DFT results

| formula | space group | case | method | work function Φ [eV] |
|---|---|---|---|---|
| Co-Al compound Co3Al4 | R3m | (11-20) surface plane, d_slab = 4.1 Å | PBEsol | 4.20 |